{"formula": "Zn2AuBaP", "sg": "I4mm", "xc": "DFT (r2SCAN)", "Au–Zn nearest-neighbor distance [Å]": 2.59, "Zn–P nearest-neighbor distance [Å]": 2.67, "Ba–P nearest-neighbor distance [Å]": 3.30}
{"formula": "Ti2AlC", "sg": "R3m", "xc": "DFT (r2SCAN)", "average imaginary part of the interband relative permittivity (800–2500 nm)": 29}
{"formula": "Bi8Cu3La4", "sg": "P-4m2", "xc": "r2SCAN+rVV10", "average imaginary part of the interband relative permittivity (800–2500 nm)": 20}
{"formula": "Y4C2O", "sg": "Imma", "xc": "DFT (r2SCAN)", "K0 [GPa]": 101}
{"formula": "UCeBa2O6", "sg": "C2/m", "xc": "r2SCAN+U shifted to the HSE06 gap", "real part of the refractive index for E ∥ b at 589 nm": 1.98, "refractive index (589 nm, nearly ⊥ bc plane)": 1.99, "principal refractive index at 589 nm (axis inclined 6° to c)": 2.01}
{"formula": "Cu5Sr2Ge3", "sg": "Ibam", "xc": "DFT (r2SCAN)", "Cu–Ge nearest-neighbor distance [Å]": 2.45, "Sr–Cu nearest-neighbor distance [Å]": 3.14}
{"formula": "Ag4Ca3", "sg": "R-3", "xc": "DFT (r2SCAN)", "ε2^inter(0.5 eV)": 106, "ε2^inter(0.75 eV)": 49, "ε2^inter(1 eV)": 37, "ε2^inter(1.25 eV)": 24, "ε2^inter(1.5 eV)": 16, "ε2^inter(2 eV)": 8.5}
{"formula": "RbRhP2O8", "sg": "C2/m", "xc": "hybrid DFT (HSE06)", "theoretical electronic band gap [eV]": 1.1}
{"formula": "Ba6PtAg", "sg": "P-31c", "xc": "DFT (r2SCAN)", "magnetization M [Bohr magnetons per atom]": 0.1}
{"formula": "AmLi4Sb2", "sg": "R-3m", "xc": "DFT (r2SCAN)", "site-projected magnetic moment of Am [μ_B]": 6.71, "site-projected magnetic moment of Sb [μ_B]": -0.05}
{"formula": "Zn8Fe4Zr", "sg": "I4/mmm", "xc": "DFT (r2SCAN)", "reflectance at 450 nm [%]": 54, "reflectance at 550 nm [%]": 53, "reflectance at 633 nm [%]": 54, "reflectance at 650 nm [%]": 54}
{"formula": "GdAsO3", "sg": "P2_1/c", "xc": "DFT (r2SCAN)", "Gd 5d orbital occupancy per atom": 1.1, "gadolinium 5d band centre (filled states only, valence band top at zero) [eV]": -3.69, "Gd 4f orbital occupancy per atom": 7.1, "gadolinium 4f band centre (filled states only, valence band top at zero) [eV]": -3.93, "As 4s orbital occupancy per atom": 1.1, "arsenic 4s band centre (filled states only, valence band top at zero) [eV]": -7.49}
{"formula": "Al2RuSc", "sg": "P2_1/m", "xc": "DFT (r2SCAN)", "DOS(EF) [per eV per atom]": 0.43}
{"formula": "VKRbSe2S", "sg": "C2/m", "xc": "r2SCAN + spin-orbit coupling", "valence-band spin splitting [meV]": 0.00, "k-linear spin-splitting coefficient of the valence band [eV Å]": 0.00, "SOC-induced conduction-band spin splitting [meV]": 0.00, "coefficient α of the linear-in-k spin splitting in the conduction band [eV Å]": 0.00}
{"formula": "Ni3La3Si2", "sg": "Pnma", "xc": "DFT (r2SCAN)", "N_5d(EF) of La in states/(eV·La atom)": 0.77, "N_4f(EF) of La in states/(eV·La atom)": 0.086, "N_3d(EF) of Ni in states/(eV·Ni atom)": 0.32, "N_3p(EF) of Si in states/(eV·Si atom)": 0.29}
{"formula": "Ir3Co", "sg": "P-6m2", "xc": "DFT (r2SCAN)", "unscreened Drude plasma energy [eV]": 6.01, "lowest bare plasma energy over all polarisations [eV]": 3.42, "−ε1/ε2 at 633 nm": 0.38, "solar absorptance of an opaque sample [%]": 27, "daylight transmission at 10 nm thickness [%]": 11, "hyperbolic window width [eV]": 0.00}